Computed values

NbWRu6Si4 (I4/mmm), at 2 GPa
functional: rev-vdW-DF2
DOS within ~0.4 eV of EF: 0.506 states/eV per atom

CuAu2NiIn (P3m1, trigonal)
functional: SevenNet-0 (machine-learned potential)
volume: 18.0 Å³ per atom

SrNiRuGe2 (I-4m2, tetragonal)
functional: r²SCAN+rVV10
ΔEf: -0.55 eV per atom

LiSr2AgO4 (P4/mmm, tetragonal), -3% axial strain in the [001] direction
functional: HSE06 hybrid DFT
computed band-gap energy: 2.36 eV